Simulation summary

Ga on Si's site near the interface of amorphous SiO2 on amorphous InGaZnO4, 5.7 Å into the amorphous SiO2 from interface 2, at a site bonded to 4 O
functional: HSE06 hybrid DFT
remark: one site in one model; involves a charge at which the stack's own anions bond to each other; this method missed its lab check
thermodynamic transition level ε(+1/-1) relative to the valence band maximum of amorphous InGaZnO₄: 1.19 eV
conduction band minimum of amorphous InGaZnO₄ minus the (+1/-1) charge transition level: 1.43 eV
thermodynamic transition level ε(+1/-1) relative to the valence band maximum of amorphous SiO₂: 1.97 eV
conduction band minimum of amorphous SiO₂ minus the (+1/-1) charge transition level: 5.50 eV

N_O near the a-Al₂O₃/a-InGaZnO₄ interface, z = 2.7 Å into a-InGaZnO₄ (z = 0 at interface 2), bonding neighbors: 1 Ga, 2 In, 1 Zn
functional: r2SCAN meta-GGA
remark: one site in one model; the glass itself may hold the carrier; the defect moves or rebonds away from this site; includes a wider rearrangement of the stack; not converged with the cell's size; an unsure charge correction; the same calculation in HSE06 missed its lab check
thermodynamic transition level ε(+4/-1) relative to the valence band maximum of amorphous InGaZnO₄: 1.15 eV